Relaxed structures from a DFT study of the reaction SiCl4* → SiCl3* + Cl* on Ni/Si-terminated NiSi(111) precovered with 6.9 Cl per nm²

They can include metastable forms and reference structures, such as a clean host or a free molecule. Learned potentials proposed many of the starting structures, and made any amorphous part.

A slab (Cl8Ni42Si48), relaxed in rev-vdW-DF2 with the first 51 atoms held:
98
Lattice="12.2077 0 0 -3.6401 9.4845 0 0 0 27.5" pbc="T T F"
Si 10.925 0.632 6
Si 5.643 3.794 6
Si 0.36 6.955 6
Ni 10.224 2.833 6.214
Ni 4.942 5.995 6.214
Ni -0.341 9.156 6.214
Si 5.426 0.475 6.349
Si 0.144 3.637 6.349
Si 7.069 6.798 6.349
Si 1.746 1.488 6.425
Si 8.671 4.65 6.425
Si 3.389 7.811 6.425
Ni 3.874 2.291 6.56
Ni -1.409 5.453 6.56
Ni 5.516 8.614 6.56
Si 8.455 1.331 6.774
Si 3.172 4.492 6.774
Si -2.11 7.654 6.774
Ni 6.365 2.25 7.511
Ni 1.083 5.412 7.511
Ni 8.008 8.573 7.511
Ni -0.119 1.743 7.78
Ni 6.806 4.905 7.78
Ni 1.523 8.066 7.78
Si 9.998 2.662 8.517
Si 4.716 5.824 8.517
Si -0.567 8.985 8.517
Ni 2.372 1.702 8.731
Ni 9.297 4.863 8.731
Ni 4.015 8.025 8.731
Si 6.102 0.357 8.942
Si 4.499 2.505 8.866
Si 0.82 3.518 8.942
Si -0.783 5.667 8.866
Si 7.745 6.68 8.942
Si 6.142 8.828 8.866
Ni 8.229 1.16 9.077
Ni 2.947 4.321 9.077
Ni -2.336 7.483 9.077
Si 0.603 0.2 9.291
Si 7.528 3.361 9.291
Si 2.246 6.522 9.291
Ni 10.721 1.119 10.028
Ni 5.438 4.28 10.028
Ni 0.156 7.441 10.028
Ni 4.236 0.612 10.296
Ni -1.046 3.773 10.296
Ni 5.879 6.934 10.296
Si 2.147 1.531 11.033
Si 9.072 4.692 11.033
Si 3.789 7.854 11.033
Ni 1.441 3.745 11.186
Ni 8.366 6.929 11.229
Ni 6.703 0.589 11.271
Si 8.848 1.393 11.416
Si 5.157 2.398 11.397
Si 3.573 4.529 11.418
Si -1.705 7.703 11.418
Si 6.795 8.73 11.4
Si -0.123 5.556 11.457
Ni 2.036 6.324 11.538
Ni 0.389 0.053 11.586
Ni 7.318 3.211 11.574
Si -0.318 2.25 11.764
Si 6.621 5.407 11.764
Si 1.31 8.535 11.778
Ni 4.439 6.255 12.726
Ni -0.871 9.437 12.747
Ni 3.284 2.629 12.832
Ni 9.698 3.109 12.781
Ni 4.94 8.955 12.831
Ni -1.991 5.789 12.863
Si 1.289 3.538 13.534
Si 6.552 0.25 13.635
Ni 5.766 2.468 13.557
Ni 0.495 5.725 13.641
Si 8.214 6.667 13.571
Ni 7.368 8.818 13.581
Ni -0.478 1.886 13.905
Ni 6.444 5.055 13.921
Si 2.545 6.614 13.872
Si 7.812 3.172 14.014
Ni 1.08 8.262 13.952
Si -2.765 9.449 13.995
Si 4.285 4.253 14.096
Si 9.548 1.102 14.156
Si -1.064 7.425 14.205
Si 4.181 1.018 14.266
Si -1.06 4.154 14.28
Si 5.805 7.307 14.272
Cl 0.671 1.131 15.851
Cl 7.539 4.271 15.909
Cl 3.678 4.382 16.107
Cl 9.111 1.171 16.216
Cl 4.058 0.976 16.338
Cl -1.226 4.157 16.345
Cl 5.461 7.334 16.314
Cl -1.517 7.49 16.267
